Calculated properties

| Compound | Symmetry | Theory | Result |
|---|---|---|---|
| rhombohedral K3Ce3MnS8 | R-3m | r2SCAN+rVV10 | average Bader volume of K 21.6 Å³; average Bader volume of Ce 19.0 Å³; average Bader volume of Mn 12.5 Å³; average Bader volume of S 33.6 Å³ |
| orthorhombic NdRe4Si2 | Pnnm | DFT-r2SCAN | average Bader volume of Nd 18.1 Å³; average Bader volume of Re 17.3 Å³; average Bader volume of Si 15.0 Å³ |
| hexagonal Tb3Ni7B2 | P63/mmc | DFT-r2SCAN | average Bader volume of Tb 15.6 Å³; average Bader volume of Ni 13.4 Å³; average Bader volume of B 8.0 Å³ |
| orthorhombic LaBiTe | Pnma | r2SCAN+rVV10 | average Bader volume of La 23.5 Å³; average Bader volume of Bi 33.9 Å³; average Bader volume of Te 40.7 Å³ |
| 6H-perovskite Ba3YIr2O9 | - | DFT-r2SCAN | average Bader volume of Ba 22.7 Å³; average Bader volume of Y 11.6 Å³; average Bader volume of Ir 11.2 Å³; average Bader volume of O 12.9 Å³ |
| tetragonal K2NaScF6 | I4/m | DFT-r2SCAN | average Bader volume of K 19.2 Å³; average Bader volume of Na 7.6 Å³; average Bader volume of Sc 8.0 Å³; average Bader volume of F 15.9 Å³ |
| monoclinic SrCrO3 | P21/m | r2SCAN+U | average Bader volume of Sr 15.4 Å³; average Bader volume of Cr 6.6 Å³; average Bader volume of O 11.9 Å³ |
| orthorhombic BaCaMgTe3 | Cmcm | r2SCAN+rVV10 | average Bader volume of Ba 29.4 Å³; average Bader volume of Ca 14.7 Å³; average Bader volume of Mg 7.1 Å³; average Bader volume of Te 51.2 Å³ |
| hexagonal Sc2Pd12Ge7 | P-6 | DFT-r2SCAN | average Bader volume of Sc 12.2 Å³; average Bader volume of Pd 17.2 Å³; average Bader volume of Ge 14.9 Å³ |
| cubic FeCoNiGa | F-43m | DFT-r2SCAN | average Bader volume of Fe 10.8 Å³; average Bader volume of Co 11.9 Å³; average Bader volume of Ni 12.2 Å³; average Bader volume of Ga 12.0 Å³ |
| rhombohedral Pa4NpO10 | R-3m | DFT-r2SCAN | average Bader volume of Pa 16.1 Å³; average Bader volume of Np 17.3 Å³; average Bader volume of O 12.4 Å³ |
| monoclinic LiTlHg2Br6 | C2/c | r2SCAN+rVV10 | average Bader volume of Li 4.0 Å³; average Bader volume of Tl 30.7 Å³; average Bader volume of Hg 26.3 Å³; average Bader volume of Br 39.4 Å³ |